Calculated properties

r2SCAN+rVV10 run on L12 PdCu₃ in Pm3̄m finished: electronic density of states near the Fermi level (within about 0.4 eV) = 0.353 states/eV per atom
r2SCAN run on MgRuCoGe in F4̄3m, (110) face, 6.3 Å film (remark: doubtful: the cells may be in different spin or electronic states, so their differences needn't come from the stated change) finished: surface energy = 1.47 J m-2
PBEsol run on TiCoNiZn in F4̄3m, (110) face, 4.1 Å film finished: workfunction = 4.32 eV
optB86b-vdW run on zinc-blende ZnPo, point defect Fᵢ⁰, 32-atom cell, Zn-rich (remark: doubtful: it includes the strain energy of another functional's geometry) finished: formation energy E_f = -2.19 eV
HISS run on YHf₂Rh₃ in P4/mmm, point defect Rh_Hf⁰, 24-atom cell finished: electronic density of states near the Fermi level (within about 0.4 eV) = 0.471 states/eV per atom
r2SCAN+D3(BJ)-ATM run on Li₂BaGeO₄ in I4̄2m, (100) face, 5.4 Å film finished: computed minimum vertical band gap = 3.397 eV
LDA run on Li₄Ba₂As₃P in Amm2 finished: V/N = 20.2 Å³ per atom
vdW-DF2 run on VB in P21/m finished: electronic density of states near the Fermi level (within about 0.4 eV) = 0.336 states/eV per atom
BEEF-vdW run on Nb4AsP3 in Cm, Te substituting for As (site 1 of 2), 1 in 4 (remark: doubtful: the average over energy may be far from the value at the Fermi level itself, and can even change the other way) finished: electronic density of states near the Fermi level (within about 0.4 eV) = 0.306 states/eV per atom
MACE-MPA-0 (machine-learned potential) run on CdO in I4/mcm, point defect N_O, 1 in 16 finished: substitution energy = 4.34 eV
MS1 run on rutile GeO₂ in P4₂/mnm, point defect Se_Ge, 1 in 16 (remark: doubtful: it includes the strain energy of another functional's geometry) finished: substitution energy = 4.73 eV
revM06 run on ThPbI₂Br₄ in Cc (remark: doubtful: it includes the strain energy of another functional's geometry) finished: mixing energy relative to ThPbI₆ and ThPbBr₆ in the P3̄1c structure = 2.423 meV per atom
HSE06 run on Cd₅S₂Se₂Te in Cm finished: computed widest gap in the density of states around EF = 1.217 eV, computed energy separation between the highest filled and lowest empty states = 1.217 eV
r2SCAN run on Ga₂AlBAs₄ in P4̄2m, point defect Be_Al, 1 in 8 finished: unit-cell parameter a = 5.446 Å, lattice constant c = 5.425 Å, average distance from the dopant site to its 4 nearest neighbors = 2.271 Å, atomic volume change ΔΩ/Ω0 = -0.940 %
r2SCAN+SOC run on Ta₅WRu₄ in P4/mmm, (101) face, 9.4 Å film (remark: doubtful: it includes the strain energy of another functional's geometry) finished: surface energy = 3.01 J m-2
r2SCAN run on Zr₂SnS₆ in P3̄m1, point defect Te_S (site 3 of 3), 1 in 24 (remark: doubtful: it includes the strain energy of another functional's geometry) finished: substitution energy = 1.25 eV
r2SCAN run on Mg₃La₃Cu₃As₂P₄ in Cm finished: hole effective mass (harmonic mean over directions) = 0.393 m0, mixing energy relative to MgLaCuP₂ and MgLaCuAs₂ in the P3m1 structure = 1.838 meV per atom
HSE06+D3(BJ) run on Hg₃As₂Cl₂ in P1̄ finished: computed widest gap in the density of states around EF = 1.150 eV, computed energy separation between the highest filled and lowest empty states = 1.150 eV
HSE06 run on Sr₃Pd₄Bi₂Sb₂ in P3̄m1, point defect In_Bi, 1 in 8 finished: substitution energy = -0.39 eV
TASK run on SrMoO₄ in Cmcm, (100) face, 7.6 Å film finished: computed E_gap = 5.25 eV
PET-OMAD-S (machine-learned potential) run on CaInAs in P4/nmm finished: softest optical mode frequency at q = 0 (negative if unstable) = 40.87 cm^-1
PBEsol run on Sc₃TiIr₄ in P4/mmm, point defect V_Ti⁰, 32-atom cell finished: electronic density of states near the Fermi level (within about 0.4 eV) = 0.348 states/eV per atom
PBEsol run on Ca₄Ag₂Ga in R3̄m, (101̄1) face, 8.8 Å film finished: electronic density of states near the Fermi level (within about 0.2 eV) = 0.564 states/eV per atom
MVS run on TiCoAl2 in P4/mmm, neutral Co-on-Ti antisite, 32-atom cell finished: electronic density of states near the Fermi level (within about 0.4 eV) = 0.680 states/eV per atom, DOS spin polarization near EF = -15.71 %, net spin magnetization integrated over the cell = 6.338 Bohr magnetons, maximum site-projected spin moment = 1.896 Bohr magnetons
PBEsol run on LaRhGe₂ in Cmcm, (001) face, 8.7 Å film finished: surface energy = 1.22 J m-2
HSE06 run on Sr2SnO4 in P42/ncm finished: unit-cell parameter a = 5.780 Å, lattice constant c = 12.43 Å
HSE06 run on Ti₂CrZn in P4/mmm, (110) face, 10.8 Å film finished: computed E_gap = 0.00 eV
BEEF-vdW run on Li3ClI2 in Imm2, (100) surface, 4.3 Å film finished: electron affinity χ = 2.42 eV
HSE06 run on Ag₂In, (001)-oriented film, about 12 Å thick ({0001} on the underlying hexagonal axes) finished: computed E_gap = 0.00 eV
PET-OMAD-S (machine-learned potential) run on Ti₂NbIn in Fm3̄m finished: softest optical mode frequency at q = 0 (negative if unstable) = 148.7 cm^-1
r2SCAN+D3(BJ) run on HfTa₂Nb₃N₆ in P6̄m2 finished: electronic density of states near the Fermi level (within about 0.4 eV) = 0.210 states/eV per atom
HSE06 run on Pt₂CuAl in I4/mmm, (100) face, 9.9 Å film (remark: doubtful: it includes the strain energy of another functional's geometry) finished: surface energy = 1.98 J m-2